## CrH₆K₃ (Fm-3m, no. 225), neutral missing potassium atom (6-fold site), periodic cell with 40 atoms
r2SCAN results
calculated largest Eg near the Fermi energy: 2.760 eV
calculated highest occupied to lowest unoccupied eigenvalue gap: 0.000 eV

## PtTeCl2, neutral Te-on-Pt antisite in a sheet, 32-atom cell
SOGGA results
calculated largest Eg near the Fermi energy: 1.506 eV
calculated highest occupied to lowest unoccupied eigenvalue gap: 1.506 eV

## Cd₃Se₂Te (I-4m2, no. 119)
r²SCAN0 results
calculated largest Eg near the Fermi energy: 2.345 eV
calculated highest occupied to lowest unoccupied eigenvalue gap: 2.345 eV

## ordered Mg₀.₄Cd₀.₂Zn₀.₄Te (I-4m2, no. 119), substitutional sodium on the magnesium site, 1/6 substitution
BEEF-vdW results
calculated largest Eg near the Fermi energy: 1.376 eV
calculated highest occupied to lowest unoccupied eigenvalue gap: 0.000 eV